Compound	Symmetry	Case	Theory	Energy of formation [eV per atom]	observed
UVC2	Pnma, No. 62	-	r²SCAN	-0.48	-
AgAuBr2	C2/m	-	r²SCAN	-0.26	-
TlCdO2Br	P2_1/m, No. 11	-	r2SCANh	-0.85	-
Li2CoSnS4	Pc, No. 7	-	r²SCAN	-0.92	-
CsPt2AuSe4	Cmmm, No. 65	-	r2SCAN+rVV10	-0.46	-
stolzite (PbWO4)	-	-	r²SCAN	-2.08	formation enthalpy = -1.938 eV/atom (stolzite)
Li5V3O8	C2, No. 5	-	r²SCAN	-2.52	-
CsGaF4	P4/mmm, No. 123	-	PBE0	-2.90	-
PbBiSe2F	Pnma, No. 62	-	r2SCAN+rVV10	-1.07	-
RbCr2F6	P212121	-	r2SCAN+U	-2.93	-
titanite-type CaGe2O5	C2/c, No. 15	-	PBE	-2.05	-
ordered K0.5Li0.5F	Pna2_1, No. 33	-	r²SCAN	-3.00	-
Cs2TlGaH4	Amm2, No. 38	-	r²SCAN	-0.20	-
KFeBr4	Pnma	-	r2SCAN+rVV10	-1.15	-
RaVHO2	C2/m, No. 12	-	r2SCAN+U+rVV10	-2.12	-
Sr3Bi2	R-3c, No. 167	-	r2SCAN+rVV10	-1.02	-
Fe2O(PO4)	I4_1md, No. 109	-	r²SCAN	-2.00	-
LiZrNF2	P3m1	-	rev-vdW-DF2	-2.63	-
Nb2Re2Fe3	P6/mmm, No. 191	-	r²SCAN	-0.08	-
AcOs2P2	I4/mmm, No. 139	-	PBE	-0.74	-
ThPt2P2	P4/nmm, No. 129	-	r²SCAN	-1.05	-
CsCl-type ScCu	-	-	r²SCAN	-0.27	-
Ag2PdCl6	P312, No. 149	-	r²SCAN	-0.59	-
RbFeN2	Fd-3m, No. 227	-	r²SCAN	0.00	-
LaY3	Pm-3m, No. 221	NSP calculation	r²SCAN	0.08	-
RhO(OH)	Pmn21	-	r2SCAN+D4	-1.05	-
Li3P7	R3m, No. 160	-	r2SCANh	-0.38	-
Ce2ZrO6	P-3m1, No. 164	-	r²SCAN	-3.68	-
LiYGa4	P-6m2, No. 187	-	r²SCAN	-0.57	-
SrPd2Si2	I4/mmm, No. 139	-	r²SCAN	-0.76	-
MnS	P-3m1, No. 164	-	PBE	-0.60	MnS (α, Fm-3m): formation enthalpy = -51.2 kcal/mol (298 K)
Sc3NiCuSi	Cmcm	-	r²SCAN	-0.53	-